Simulation summary

Calculations on triclinic C5H6N2NiO6 [P-1] with DFT-HSE06 yield a sizes of the largest moments within atomic spheres (Ni) of 1.72 μB.
Calculations on orthorhombic Y3SnSe2 [Immm] with r2SCAN+rVV10 (remark: metallic, and in good metals electrons carry most of the heat) yield a bulk over shear modulus of 1.60, a longitudinal sound speed of 4.78 km/s, a transverse sound speed of 2.79 km/s, a mean sound speed of 3.09 km/s, a Debye temperature of 311 K and a minimum lattice thermal conductivity of 0.66 W/(m K).
With DFT-r2SCAN, we obtain for tetragonal CaRuCuSi2 [I-4m2] an elastic constant (C11) of 189 GPa, an elastic constant (C12) of 67.4 GPa, an elastic constant (C13) of 87.2 GPa, an elastic constant (C33) of 180 GPa, an elastic constant (C44) of 78.1 GPa and an elastic constant (C66) of 64.0 GPa.
Calculations on YTi6Ge4 [R-3m] with DFT-r2SCAN yield a field gradient Vzz (Y) of -6.15 ×10²¹ V/m², a field gradient's asymmetry (Y) of 0.00, a field gradient Vzz (Ti) of -3.53 ×10²¹ V/m², a field gradient's asymmetry (Ti) of 0.32, a quadrupole coupling size (Ti) of 21.1 MHz and a highest NQR line (Ti) of 4.47 MHz.
Calculations on orthorhombic SrHfBi3 [Pbcm] with r2SCAN+rVV10 yield a plasma frequency of 3.66 eV, a rms Fermi velocity of 5.22 ×10⁵ m/s, a resistivity times mean free path of 25.8 ×10⁻¹⁶ Ω m², a lowest plasma frequency of 0.70 eV, a highest plasma frequency of 4.63 eV and a resistivity times mean free path along best axis of 16.5 ×10⁻¹⁶ Ω m².
Calculations on ScInTe2 [R3m] with r2SCAN+rVV10 (remark: metallic, and in good metals electrons carry most of the heat) yield a bulk over shear modulus of 1.66, a longitudinal sound speed of 3.38 km/s, a transverse sound speed of 1.96 km/s, a mean sound speed of 2.17 km/s, a Debye temperature of 207 K and a minimum lattice thermal conductivity of 0.42 W/(m K).
With DFT-r2SCAN, we obtain for orthorhombic Zr2TiIr2In3 [Amm2] a plasma frequency of 2.65 eV, a rms Fermi velocity of 4.30 ×10⁵ m/s, a resistivity times mean free path of 32.2 ×10⁻¹⁶ Ω m², a lowest plasma frequency of 1.69 eV, a highest plasma frequency of 3.84 eV and a resistivity times mean free path along best axis of 16.3 ×10⁻¹⁶ Ω m².
With DFT-r2SCAN, we obtain for EuCo2Ga3 [Cmcm] a colour CIELAB (L*) of 77, a colour CIELAB (a*) of -1, a colour CIELAB (b*) of 5 and a colour CIELAB (C*) of 5.
Calculations on rhombohedral Sr3CaPd8 [R3m] with DFT-r2SCAN yield a mean interband ε2 from 800 to 2500 nm of 30.
With DFT-r2SCAN, we obtain for tetragonal MgAg8 [I4/mmm] a reflectance (450 nm) of 90 %, a reflectance (550 nm) of 95 %, a reflectance (633 nm) of 96 % and a reflectance (650 nm) of 96 %.
Calculations on rhombohedral Ba2AuZn [R3m] with r2SCAN+rVV10 yield a mean Bader charge (Ba) of 0.83 e, a mean Bader charge (Au) of -1.37 e and a mean Bader charge (Zn) of -0.29 e.
With DFT-r2SCAN, we obtain for monoclinic AgAu2F8 [P21/c] a gap slope with pressure of -20.6 meV/GPa, a computed gap slope with log volume of 0.46 eV, a computed least direct gap slope with log volume of 0.38 eV, a log moment slope with log volume of 0.12 and a hydrostatic bulk modulus of 22.4 GPa.
Calculations on AgSO4 [I-4] with DFT-r2SCAN yield a hole mass (in the ab plane) of 12 m_e and a hole mass (along c) of 4.3 m_e.
Calculations on hexagonal Ti3Ni2Ga3 [P-62m] with DFT-r2SCAN yield a colour CIELAB (L*) of 80, a colour CIELAB (a*) of 2, a colour CIELAB (b*) of 2 and a colour CIELAB (C*) of 3.
With DFT-r2SCAN, we obtain for rhombohedral YMg2Au4In [R-3m] an absorption of a small sphere in water (400 to 700 nm) of 15 μm²/μm³ and an absorption of a small sphere in water (700 to 1350 nm) of 3.7 μm²/μm³.
With r2SCAN+rVV10, we obtain for monoclinic Tl3Sr2PaS6 [C2/m] an electron effective mass of 27.00 electron masses.
With DFT-r2SCAN, we obtain for orthorhombic V2Rh5Pt [Amm2] an elastic constant (C11) of 521 GPa, an elastic constant (C12) of 172 GPa, an elastic constant (C13) of 173 GPa, an elastic constant (C22) of 473 GPa, an elastic constant (C23) of 177 GPa and an elastic constant (C33) of 476 GPa.
With DFT-r2SCAN, we obtain for tetragonal CaMg2AsN [P4/mmm] a hole mass (in the ab plane) of 0.26 m_e and a hole mass (along c) of 1.1 m_e.
With DFT-r2SCAN, we obtain for BaIrPdGe2 [I-4m2] a quadrupole coupling size (Pd) of 68.4 MHz, a highest NQR line (Pd) of 20.5 MHz, a field gradient Vzz (Ge) of 3.55 ×10²¹ V/m², a field gradient's asymmetry (Ge) of 0.75, a quadrupole coupling size (Ge) of 16.8 MHz and a highest NQR line (Ge) of 2.68 MHz.
With r2SCAN+rVV10, we obtain for orthorhombic molybdenum ditelluride [Pmn21] an absorption of a small sphere in water (400 to 700 nm) of 6.8 μm²/μm³ and an absorption of a small sphere in water (700 to 1350 nm) of 3.2 μm²/μm³.
Calculations on monoclinic Mg5Ag2Ga12 [C2/m] with DFT-r2SCAN yield a states at the Fermi level of 0.30 per eV per atom.
Calculations on cubic La3MgCo [Pm-3m] with DFT-r2SCAN yield an electrons per atom (filled shells, La 5d) of 2.4, a band centre from the Fermi level (filled shells, La 5d) of -1.52 eV, an electrons per atom (filled shells, La 4f) of 0.2, a band centre from the Fermi level (filled shells, La 4f) of -1.36 eV, an electrons per atom (filled shells, Co 3d) of 7.9 and a band centre from the Fermi level (filled shells, Co 3d) of -2.18 eV.
With r2SCAN+rVV10, we obtain for monoclinic C13H12O4 [P21] a hole mass (along b) of 1.5 m_e.
Calculations on tetragonal Hf5Fe4Ir [P4/mmm] with DFT-r2SCAN yield a mean Bader basin volume (Hf) of 13.7 Å³, a mean Bader basin volume (Fe) of 17.1 Å³ and a mean Bader basin volume (Ir) of 22.2 Å³.